Simulation summary

compound  symmetry  system  functional  result
fcc Cu  -  -0.75% biaxial strain in the (001) plane  DFT (LDA)  ρλ figure of merit for basal-plane transport 6.295 10⁻¹⁶ Ω m²; ρ0λ along c 6.243 10⁻¹⁶ Ω m²; energy difference ΔE with respect to the unstrained lattice 0.642 meV/atom; average in-plane normal stress (+ tensile, − compressive) -1.712 GPa
Zr2TaC2N  P-3m1  -  DFT-PBEsol  ρλ figure of merit for basal-plane transport 9.920 10⁻¹⁶ Ω m²; ρ0λ along c 13.69 10⁻¹⁶ Ω m²; polycrystalline Poisson's ratio ν (Hill average) 0.223; isotropic aggregate VP 7.534 km s⁻¹; transverse elastic wave velocity in the polycrystal 4.501 km s⁻¹; θD from elastic constants 651.7 K
TaAl  P4/mmm  -  DFT-r2SCAN  ρλ figure of merit for basal-plane transport 14.80 10⁻¹⁶ Ω m²; ρ0λ along c 8.849 10⁻¹⁶ Ω m²
face-centered cubic Ag  -  -3% biaxial strain in the (001) plane  PW91  ρλ figure of merit for basal-plane transport 8.302 10⁻¹⁶ Ω m²; ρ0λ along c 8.182 10⁻¹⁶ Ω m²
NiAs-type IrSn  P6₃/mmc  +1.6% biaxial strain in the (0001) plane  DFT-PBEsol  ρλ figure of merit for basal-plane transport 9.937 10⁻¹⁶ Ω m²; ρ0λ along c 13.48 10⁻¹⁶ Ω m²; energy difference ΔE with respect to the unstrained lattice 7.334 meV/atom; average in-plane normal stress (+ tensile, − compressive) 3.652 GPa
fcc Ir  Fm-3m  -1.5% biaxial strain in the (001) plane  DFT-PBEsol  ρλ figure of merit for basal-plane transport 3.711 10⁻¹⁶ Ω m²; ρ0λ along c 3.425 10⁻¹⁶ Ω m²; energy difference ΔE with respect to the unstrained lattice 14.80 meV/atom; average in-plane normal stress (+ tensile, − compressive) -11.50 GPa
hcp Y  P63/mmc  -  DFT-PBEsol  ρλ figure of merit for basal-plane transport 14.26 10⁻¹⁶ Ω m²; ρ0λ along c 6.297 10⁻¹⁶ Ω m²
hexagonal close-packed Ti  -  -1.6% biaxial strain in the (0001) plane  AM05  ρλ figure of merit for basal-plane transport 13.06 10⁻¹⁶ Ω m²; ρ0λ along c 9.421 10⁻¹⁶ Ω m²; energy difference ΔE with respect to the unstrained lattice 5.612 meV/atom; average in-plane normal stress (+ tensile, − compressive) -3.345 GPa